DFT results

Formula; Space group; Case; Functional; Formation energy E_f [eV]
Co2Pt5Cu; I4/mmm, tetragonal; V_Co⁰ defect, μ_Co at the Co-rich limit; DFT-r2SCAN; 1.5
NiTh5O8; P-3m1, trigonal; V_O⁰ defect, μ_O at the O-rich limit; DFT-r2SCAN; 5.9
Ba2HgSe2; P4/nmm, tetragonal; V_Se⁰ defect, μ_Se at the Se-rich limit; r2SCAN+rVV10; 3.3
W5Al2B4; Immm, orthorhombic; V_Al⁰ defect, μ_Al at the Al-rich limit; DFT-r2SCAN; 0.4